DFT results

formula	case	method	remark	mean position of the Pb p level within the conduction band, referenced to E_v [eV]	bottom of the Pb p level in the conduction band (above the valence band edge) [eV]	top of the Pb p level in the conduction band above the valence band edge [eV]	filling of the Pb p level in the conduction band [%]	share on Pb of the Pb p level in the conduction band [%]
lead-doped R3m InGaZnO4 with a dopant concentration of 3.1×10²¹ cm⁻³ (25% of the zinc sites)	Ga and Zn ordered into separate layers, periodic C_1h impurity centers in the neutral charge state, lattice vectors from r2SCAN before doping, SOC off	TASK on r²SCAN geometries	not checked against measurements; the host is distorted throughout the cell	6.52	6.33	6.71	0.0	36